Computed values

* clean molybdenum (110) surface, (tert-butylimido)tris(dimethylamido)tantalum adsorbed on a full inhibitor layer of (dimethylamino)trimethylsilane (bound by SiMe3(NMe2) → SiC5H14N* + ½ H2; 2.0 per nm²), lateral cell area: 1.54 nm²: r2SCAN+rVV10 d_min(H_molecule–Mo_surface) 2.79 Å, elevation of the precursor's Ta above the highest non-hydrogen atom of the undisturbed layer 1.6 Å, Bader net charge of the adsorbate -0.05 e